DFT results

elementary step Ir(CH2CH)(C2H4)* + * → Ir(CH2CH)* + C2H4* on Ir(100) by rev-vdW-DF2 (remark: the saddle is mainly another motion than the bond's breaking) → breaking Ir-C bond distance at the TS 3.29 Å, magnitude of the imaginary frequency at the transition state in the rigid-slab approximation 120 cm-1, net charge on the adsorbate at the saddle point (Bader partitioning) -0.29 e, zero-point energy correction to the forward activation energy -0.09 eV